Within r2SCAN, Mn substituting for Ni at the Σ5 (310)[001] symmetric tilt grain boundary in fluorite NiSi2 (solute on the Ni site 1.9 Å away from the interface plane, boundary area of 0.92 nm² per solute atom) (remark: not checked against measurements) is found to have a segregation energy from a substitutional site in bulk NiSi2 (negative if bound) of 0.64 eV.